First-principles data

Task: estimate the HSE06 result for Au₂GdSi₂(100) surface (I4/mmm) (film thickness 8.5 Å).
Answer: magnetic moment 1.48 μB/atom